When Mo1 S4 V1 (P$\bar{6}$m2) is calculated with vdW-DF-cx, the average DOS within approximately ±0.2 eV of the Fermi level is 0.317 states/eV per atom, the degree of spin polarisation around E$_F$ is -35.57 % and the maximum spin magnetic moment on a single atom is 0.704 Bohr magnetons. When Se2 Sn1 Zn1 (R$\bar{3}$m) is calculated with PET-OMat-S (machine-learned potential) (remark: without LO-TO splitting), the highest Γ-point phonon frequency is 150 cm-1.